First-principles data

* In4Te5S, sheet: DFT (PBE) (remark: doubtful: the cell and its end members may not have kept one structure) ΔE_mix vs. isostructural 2D In2S3 and 2D In2Te3 41.32 meV/atom